{"formula": "SiMe2(NMe2)2 adsorbed on bare Mo(110)", "case": "coverage 0.89 per nm², intact", "xc": "r2SCAN+rVV10", "remark": "at best metastable, as a reacted form is lower in r2SCAN+rVV10", "net Bader charge on the adsorbate [e]": -0.15, "work function change on adsorption [eV]": -1.79}